| crystal | space group | case | method | room-temperature width of the emission band [eV] | defect's Huang-Rhys factor |
|---|---|---|---|---|---|
| thorium tin sulfide ThSnS<sub>4</sub> | I4<sub>1</sub>/a, tetragonal | substitutional Ga on the Sn site | r2SCAN+rVV10 | 0.42 | 24.3 |